{"compound": "Ca3RuO6", "space_group": "R-3", "method": "AM05", "remark": "doubtful", "theoretical widest band gap in the vicinity of the Fermi level [eV]": 0.428}
{"compound": "CdPb₃Sn₃Te₇", "space_group": "P1, #1", "system": "neutral vacant Te site (site 7 of 7), 28 atoms per supercell", "method": "DFT-HSE06", "theoretical widest band gap in the vicinity of the Fermi level [eV]": 0.336, "theoretical occupied-unoccupied gap [eV]": 0.336}
{"compound": "Br₂CoH₄O₂", "space_group": "C2/m, #12", "system": "Se dopant on a Br site, 1/6 substitution", "method": "LDA+U", "remark": "doubtful", "theoretical widest band gap in the vicinity of the Fermi level [eV]": 0.978}
{"compound": "InPS₃Se", "space_group": "P1, #1", "system": "Tl dopant on an In site, 16.7% Tl substitution", "method": "DFT-HSE06", "theoretical widest band gap in the vicinity of the Fermi level [eV]": 2.549, "theoretical occupied-unoccupied gap [eV]": 2.549}